Computed values

1. zirconium disulfide (0001) covered by iridium oxide (110): r²SCAN+rVV10 (remark: this method failed a lab check: work of separation) work of separation 0.71 J/m²